With HSE06 hybrid DFT, we obtain for L12 Ni₃Sn (Pm3̄m) a mean density of states in a window of roughly ±0.4 eV centred on EF of 0.526 states/eV per atom.
Calculations on a neutral Si vacancy (VSi) (site 1 of 2) in NbWSi₂C₄ (P3m1) (32-site supercell) with HSE06 hybrid DFT yield a mean density of states in a window of roughly ±0.4 eV centred on EF of 0.304 states/eV per atom.
Calculations on a neutral S vacancy (VS) (site 1 of 3) in TaW₃S₃Se₅ (Pm) (24-site supercell) with DFT-LDA yield a mean density of states in a window of roughly ±0.4 eV centred on EF of 0.204 states/eV per atom.
With HSE06 hybrid DFT, we obtain for Ta substituting for Ge in Ni2GeO4 (Fd-3m) (1 in 4) (remark: doubtful: it includes the strain energy of another functional's geometry) a substitution energy E_sub of -1.3 eV.
With r2SCAN meta-GGA, we obtain for Br substituting for S (site 2 of 6) in a sheet of W4MoS6Te4 (1 in 18) an a-axis length of 3.334 Å, a b-axis lattice constant of 28.81 Å, a separation of the outermost nuclei along the surface normal of 4.029 Å, a mean dopant-site bond length (CN = 3) of 2.650 Å and a relative variation of the area per atom of 0.921 %.
Calculations on F substituting for O in Ca4IrO6 (R-3c) (1 in 24) with PBE0 yield a calculated largest gap near EF of 2.606 eV, a calculated highest occupied to lowest unoccupied eigenvalue gap of 1.306 eV, a net spin magnetization integrated over the cell of 3 μ_B and a highest spin moment of any atom of 0.577 μ_B.
Calculations on a (110) slab of CoAgCu₄ (P4mm) (5.5 Å thick) with PET-OMat-S (machine-learned potential) yield a surface formation energy of 1.4 J m⁻².
With r2SCAN+SOC, we obtain for a (100) slab of Sc₅SnTe₅ (C2/m) (6.1 Å thick) a work function φ of 4.0 eV.
Calculations on a (001) slab of KHgS (C2/m) (7.1 Å thick) with r2SCAN meta-GGA yield a mean NN distance of 2.834 Å, a film thickness (nucleus to nucleus) of 4.426 Å and a smallest interatomic separation of 2.676 Å.
With r2SCAN meta-GGA, we obtain for a (001) slab of NaMnSi₂O₆ clinopyroxene (10.4 Å thick) a magnetization M of 0.4 μB/atom.
With DFT (PBEsol), we obtain for a (101) slab of VWSn (I4/mmm) (12.5 Å thick) a surface formation energy of 2.2 J m⁻².
With MACE-MPA-0 (machine-learned potential), we obtain for Ni₆Co₅Al (Immm) an enthalpy of formation of -0.1 eV per atom.